DFT results

PBEsol gives the (100) surface of Ga2AsSb (space group Pmn21) (4.2 Å film) a valence band maximum below the vacuum level of 5.03 eV. optB88-vdW predicts that a (11-20)-oriented CdYCsBr6 surface (space group P312, trigonal) (3.6 Å thick film) has a valence band maximum below the vacuum level of 6.58 eV. LDA gives the (11-20) surface of RbCdInCl6 (space group P312) (13.3 Å film) a valence band maximum below the vacuum level of 7.53 eV. SG4 gives the (010) surface of CdSnO3 (space group P21/m) (11.4 Å film) a valence band maximum below the vacuum level of 5.58 eV. r2SCAN+D3(BJ)-ATM gives a (010)-oriented double perovskite PtLa2MgO6 surface (11.3 Å thick film) a valence band maximum below the vacuum level of 5.36 eV. LDA gives a (010)-oriented PbCsAs surface (space group R3m, rhombohedral) (15.3 Å thick film) a valence band maximum below the vacuum level of 3.10 eV. r2SCAN+D3(BJ) predicts that a (010)-oriented SnSr2O2S2 surface (space group C2/m, monoclinic) (7.6 Å thick film) has a valence band maximum below the vacuum level of 4.87 eV. HSE06 predicts that the (010) surface of TlNi3O6 (space group C2/m) (8.4 Å film) has a valence band maximum below the vacuum level of 6.38 eV. PBEsol gives a (11-20)-oriented Sr2Zn2GeSn surface (space group P-6m2, hexagonal) (8.9 Å thick film) a valence band maximum below the vacuum level of 3.47 eV. LDA gives a two-dimensional crystal of GaIn7Se8 (space group Cm, monoclinic) (2 ML) (remark: doubtful) a valence band maximum below the vacuum level of 5.66 eV. HSEsol gives a (11-20)-oriented PbCs2F6 surface (space group P-3m1, trigonal) (6.4 Å thick film) a valence band maximum below the vacuum level of 9.18 eV. r2SCAN+D3(BJ) gives the (11-20) surface of In2Ga2P3As (space group P3m1) (6.0 Å film) a valence band maximum below the vacuum level of 5.63 eV. PBEsol gives the (010) surface of AgZnInTe3 (space group Cm) (6.7 Å film) a valence band maximum below the vacuum level of 5.06 eV. HSEsol predicts that a (100)-oriented Cd3BeTe4 surface (space group I-42m, tetragonal) (9.4 Å thick film) has a valence band maximum below the vacuum level of 5.88 eV. HSE06 gives a (001)-oriented TiSe2 surface (space group Fd-3m, cubic) (12.6 Å thick film) a valence band maximum below the vacuum level of 5.71 eV. r2SCAN gives a neutral tin-on-zinc antisite (Sn_Zn) in a sheet of ZnSnSeTe (36-atom supercell) (remark: doubtful) a valence band maximum below the vacuum level of 5.58 eV.